Computed values

Task: estimate the r2SCAN result for the (11-20) surface of TiP-type ZrAs in P63/mmc (7.6 Å film).
Answer: density of states within about 0.2 eV of the Fermi energy 0.540 states/eV per atom

Task: estimate the WC result for SnSiS3 in R3c, rhombohedral.
Answer: harmonic mean of the directional hole effective masses 0.341 m₀

Q: What does SevenNet-l3i5 (machine-learned potential) give for SnSi2Ge3 in P3m1, trigonal?
A: The formation energy from the elements is 0.05 eV atom⁻¹.

Task: estimate the AM05 result for a neutral silicon monovacancy (V_Si) (next to 1 Mo, 2 Nb, 9 Si and 2 Ti) in TiNb2MoSi8 in C222, orthorhombic (supercell of 24 atoms).
Answer: density of states within about 0.4 eV of the Fermi energy 0.385 states/eV per atom

Task: estimate the PBE+D3(BJ) result for the wurtzite zinc(II) sulfide(11-20) surface (3.8 Å thick film).
Answer: ionization energy 6.33 eV
In the lab, ZnS (phase not stated) shows an ionisation energy of 7.5 eV (photothreshold).

Task: estimate the PBEsol result for ZrTaWMoAl12 in Pmm2, orthorhombic.
Answer: density ρ 5.832 g/cm3, average nearest-neighbor distance 2.698 Å, cell length a 3.825 Å, lattice constant b 8.477 Å, unit-cell edge length c 7.689 Å and mean nearest-neighbour (NN) distance of tantalum for a coordination number of 12 2.811 Å

Task: estimate the PBEsol result for the CoNiAl2(001) surface in P2_1, monoclinic (9.1 Å thick film).
Answer: surface energy 2.73 J/m2

Q: What does r2SCAN give for a (0001)-oriented film of copper (approx. thickness 8 Å, Pd instead of the outermost Cu)?
A: The vacuum work function is 5.16 eV.

Task: estimate the PBEsol result for the NbSiAs(100) surface in P4/nmm, tetragonal (3.5 Å thick film).
Answer: surface energy 2.03 J/m2

Task: estimate the MACE-MPA-0 (machine-learned potential) result for a neutral titanium monovacancy (V_Ti) in Ta3TiC4 in Pm-3m, cubic (32-atom cell, μi = μi(pure element)).
Answer: E_form 5.14 eV

Q: What does PBE give for the PtNiGe2(100) surface in Pmn2_1, orthorhombic (7.3 Å thick film)?
A: The average nearest-neighbor distance is 2.411 Å, the slab thickness between the outermost nuclei is 5.696 Å and the minimum distance between any two atoms is 2.331 Å.

Q: What does revPBE+D3(BJ) give for a sheet of In3GaSe4 in Pm (2 layers)?
A: The calculated direct band gap is 1.195 eV.

Q: What does r2SCAN give for a neutral nitrogen monovacancy (V_N) in Ti2Mo2CN in I-4m2, tetragonal (30-atom cell, μi = μi(pure element)) (remark: doubtful: it includes the strain energy of another functional's geometry)?
A: The E_form is 3.02 eV.

Q: What does PBEsol give for the (110) surface of Mn2CoPd in P4/mmm (8.3 Å film)?
A: The net magnetization is 2.26 μB per atom.

Task: estimate the PBE result for the (110) surface of ZrPdSn in F-43m (4.5 Å film).
Answer: ionization energy 3.96 eV

Task: estimate the r2SCAN result for the (010) surface of WZrSi2 in Pmc21 (5.0 Å film).
Answer: vacuum work function 3.95 eV

Task: estimate the r2SCAN+rVV10 result for a neutral tellurium monovacancy (V_Te) in ordered WSe1.5Te0.5 in P-3m1, trigonal (36-atom cell, μi = μi(pure element)) (remark: doubtful: it includes the strain energy of another functional's geometry).
Answer: E_form 2.53 eV

Q: What does HSE06 give for arsenic incorporated on the germanium sublattice (As_Ge) in Ti2Pt2GeSi in P-4m2, tetragonal (1 out of 4)?
A: The calculated maximum gap around the Fermi energy is 1.487 eV and the calculated energy of the lowest unoccupied state relative to the highest occupied state is 0.000 eV.

Task: estimate the PBE result for fluorine incorporated on the oxygen sublattice (F_O) (6-fold site) in NaTi2O3 in P-3m1, trigonal (doped with 8.33% fluorine).
Answer: cell length a 3.085 Å, unit-cell edge length c 7.848 Å, doped-site bond distance d_avg, averaged over the 6 nearest neighbours 2.321 Å and atomic volume change ΔΩ/Ω0 2.348 %

Q: What does PBEsol give for carbon incorporated on the nitrogen sublattice (C_N) in InYAl2N4 in P-42m, tetragonal (doped with 25% carbon)?
A: The M_tot per cell is 1 μB and the maximum local spin moment is 0.440 μB.

Task: estimate the LDA result for TiNbS4 in Cmmm, orthorhombic.
Answer: density of states within about 0.4 eV of the Fermi energy 0.451 states/eV per atom

Q: What does PBEsol give for P substituting for Se in Bi2O2Se in I4/mmm (1 in 5) (remark: doubtful)?
A: The M_tot per cell is 1 μB.

Task: estimate the PET-MAD-S 1.6 (machine-learned potential) result for the (100) surface of NbAs2 in C2/m (4.1 Å film).
Answer: surface energy 1.10 J/m2

Q: What does r2SCAN give for the TaMoN2(10-10) surface in P-3m1, trigonal (9.9 Å thick film)?
A: The vacuum work function is 4.21 eV.

Q: What does PET-OMat-S (machine-learned potential) give for TaAg4W3 in Im-3m, cubic?
A: The atomic volume is 16.9 A^3/atom.

Task: estimate the PBE+D3(BJ) result for the CuAlH4(100) surface in Cmmm, orthorhombic (5.9 Å thick film).
Answer: ionization energy 4.72 eV

Q: What does LDA give for the InAlAsSb(11-20) surface in R3m, rhombohedral (3.9 Å thick film)?
A: The ionization energy is 5.02 eV.

Q: What does PBEsol give for sodium incorporated on the calcium sublattice (Na_Ca) in calcium lanthanum sulphide in I-42d, tetragonal (1 out of 4)?
A: The substitution energy is 3.22 eV.

Q: What does PBEsol give for the Ta2GeTe(010) surface in Imm2, orthorhombic (3.6 Å thick film)?
A: The vacuum work function is 4.55 eV.

Q: What does r2SCAN give for ordered Ga0.2Al0.8Sb in R3m, rhombohedral (remark: doubtful: it includes the strain energy of another functional's geometry)?
A: The formation energy from the elements is -0.25 eV atom⁻¹.

Q: What does PBEsol give for the ordered InTe0.5S0.5(110) surface in Pmn2_1, orthorhombic (7.8 Å thick film)?
A: The ionization energy is 5.44 eV.

Q: What does vdW-DF-cx give for the TaW(010) surface in Cmmm, orthorhombic (11.6 Å thick film) (remark: doubtful: it includes the strain energy of another functional's geometry)?
A: The surface energy is 3.32 J/m2.